First-principles data

We ran PW91 on the (10-10) surface of TaN [P-62m] (10.6 Å film) and found that its DOS within ~0.2 eV of EF is 0.428 states/eV per atom.
When a (1 0 0)-oriented α-PtTi surface (11.6 Å film) is calculated with GGA-PBE, the DOS within ~0.2 eV of EF is 1.178 states/eV per atom.
When Au replacing Mg in ordered Mg0.5Zn0.5Cl2 [P-4m2] (1 in 4) is calculated with rev-vdW-DF2, the total magnetic moment per cell is 0.998 μB and the largest single-site spin moment (m_max) is 0.406 μB.
We ran SevenNet-0 (machine-learned potential) on a neutral In-on-Pb antisite in PbInTa6 [Pm-3] (32-atom cell, from the pure elements) and found that its E_f is -0.5 eV.
We ran SevenNet-0 (machine-learned potential) on Cr5W2 [C2/m] and found that its V/N is 13 A^3/atom.
We ran MACE-MPA-0 (machine-learned potential) on Mg2SnGeO6 [Cm] and found that its G_Hill is 50.70 GPa, its Young's modulus (Voigt–Reuss–Hill average) is 132.6 GPa, its maximum zone-centre vibrational frequency of the computational cell is 765.2 cm⁻¹, its Poisson's ratio (Voigt–Reuss–Hill average) is 0.308, its longitudinal sound velocity vl (polycrystalline) is 6.317 km/s and its transverse sound velocity vt of the polycrystalline aggregate is 3.330 km/s.
When the (11-20) surface of Ga2Al2SbAs3 [R3m] (4.1 Å film) is calculated with r²SCAN, the ionization potential (IP) is 5.5 eV.
We ran r²SCAN on a (11-20)-oriented InBP2 surface [P3m1] (5.4 Å film) and found that its ionization potential (IP) is 5.1 eV.